Calculated properties

We ran hybrid DFT (HSE06) on O-site N in amorphous In-Ga mixed oxide ([In]:[Ga] = 3:1) (at an O site originally bonded to Ga at 1.84 Å, Ga at 1.88 Å, In at 2.18 Å, Fermi level at the conduction band minimum, against ½N2 and ½O2) (remark: a learned potential made the glass; not checked against measurements, and a related check on crystals missed; one site in one model) and found that its formation energy (charge +1) is 5.07 eV and its formation energy (charge -1) is 4.19 eV. When the F-vacancy pair (F$_{C}$–V$_{Si}$) in 4H-carborundum (P6$_3$mc) (4H polytype, charge +2, spin 3/2, on the hexagonal site of Si and the quasi-cubic site of C, about Cs symmetry, nucleus: C with 3 Si at 1.84 to 1.85 Å, with the most spin, mean of 3 alike) is calculated with DD-PBE0 on HSE06 geometries (remark: a state with opposed spins is lower; not HSE06's ground state), the isotropic ¹³C hyperfine coupling a is 32.1 MHz, the axial ¹³C hyperfine coupling b (A∥ = a + 2b) is 21.1 MHz and the net spin on the atom (in its Voronoi cell) is 0.750 electrons. When an O atom (bonded to 3 In and 1 Ga at 2.04 to 2.24 Å) in a-InGaO (In:Ga = 2:1) (defect-free, quenched sample 2) is calculated with HSE06 on r2SCAN geometries (remark: such values missed their lab check; a learned potential made the glass; the sign means little, as η is near 1), the quadrupole coupling C_Q of ¹⁷O is 2.39 MHz. We ran DFT (LDA) on antipolar orthorhombic ZrO$_2$ (space group Pbca) in which scandium substitutes for 12.5% of the cations and fluorine for 6.25% of the anions (stress-free, one quasi-random Zr28Sc4O60F4 cell) (remark: not checked against measurements) and found that its shortest edge of the pseudocubic cell is 4.982 Å, its middle edge of the pseudocubic cell is 5.038 Å and its longest edge of the pseudocubic cell is 5.199 Å. When an O atom (bonded to 1 In, 1 Ga and 1 Zn; 2.66 Å from the defect) at interstitial H (charge -1; as H on metal; nearest metals Zn at 1.7 Å, Zn at 1.7 Å, Ga at 2.5 Å, Zn at 3.0 Å and Ga at 3.2 Å) in amorphous phase of In-Ga-Zn-O with 1:1:2 cation stoichiometry is calculated with DFT (r2SCAN) (remark: such values missed their lab check; a learned potential made the glass; usually not the lowest form at this charge), the quadrupole coupling C_Q of ¹⁷O is 5.28 MHz and the field-gradient asymmetry η is 0.47. When the gas-phase reaction AsMe2(NEtMe) → AsMe2 + NEtMe is calculated with a collision-limit estimate on ωB97M(2)//PBE0-D3(BJ) (remark: not checked against measurements), the log10 of an upper bound on the high-pressure rate constant in s⁻¹ (200 °C) is -7.2, the log10 of an upper bound on the high-pressure rate constant in s⁻¹ (300 °C) is -2.5 and the log10 of an upper bound on the high-pressure rate constant in s⁻¹ (400 °C) is 0.8. When the reaction MoCl5 → MoCl5* (between the inhibitors) at a full inhibitor layer of pivalic acid (bound by tBuCOOH → C5H9O* + O* + ½ H2; 2.6 per nm²) on bare Mo(110) (1.54 nm² cell, gas at 10 Pa) is calculated with transition-state theory on rev-vdW-DF2//r2SCAN+rVV10 (remark: not checked against measurements; from a constrained structure, not a true saddle; the adsorbed precursor is ionized, so this holds only at about one per cell; the top may be a constrained point on the way into the layer; with estimated vibrations), the log10 of the rate constant of the reaction from the adsorbed state in s⁻¹ (400 °C) is 8.5. We ran PBEsol + non-self-consistent spin-orbit coupling on rescaled r2SCAN geometries on a free-standing (100) nanofilm (thickness 0.44 nm) of cobalt monosilicide (CoSi) (P2$_1$3) (8 atomic layers, both faces Co/Si-terminated and cut 0.87 Å above the next Co/Si layer, 300 K, current along the less conductive in-plane <100> axis) (remark: not checked against measurements; the relaxation wasn't fully converged; functionals differ widely on its moments) and found that its ballistic conductance per width is 1.90 G₀/nm, its ballistic conductance per cross-sectional area is 0.336 ×10¹⁵ S/m², its ratio to the bulk's ballistic conductance per area is 4.53 and its ratio to the bulk's conductivity (at the same constant relaxation time) is 5.73. When a B interstitial in titanium monosilicide (TiSi) (Pnma) (most stable site, B next to 2 Si and 4 Ti) is calculated with DFT (r2SCAN), the Bader charge of B is -1.94 e and the Bader volume of B is 12.8 Å³. When a Si dangling bond (backed by three Si) near the interface of SiO2 on Si0.75Ge0.25(001) strained to Si (0.8 Å into the Si0.75Ge0.25 from interface 2, total charge 0, reaction: Si• + H2O → Si-OH + H) is calculated with RPBE (remark: one path at one site in one model; the bonds that change differ from those named; the released atom ends up bonded, not free; not checked against measurements), the reverse barrier is 0.80 eV. We ran RPBE on the coincidence interface of Si-terminated NiSi2(111) with O-terminated α-quartz SiO2(0001) (matched at 7:4 surface cells, rotated by 19.1°, SiO2 strained by 2.4% and 2.4%) (remark: the same calculation in r2SCAN missed its lab check; an idealized interface; a lower structure may exist; the partner has distorted; the bare oxygen-rich face may have a lower form) and found that its work of adhesion is 4.09 J/m² and its work of separation (each face keeping its interfacial atoms) is 4.60 J/m². We ran DFT (PBEsol) on a free-standing [100] NW (diameter 1.25 nm) of platinum (Pt) (Fm$\bar{3}$m) (32 atoms per repeat) (remark: this method missed its lab check on elements' work functions) and found that its work function is 5.43 eV.